Computed values

formula	symmetry	method	formation energy [eV atom⁻¹]
CdZnBe3S5	P21	r2SCAN+rVV10	-1.06
triclinic Mg6Cd23SnSe30	No. 1	HSEsol	-0.84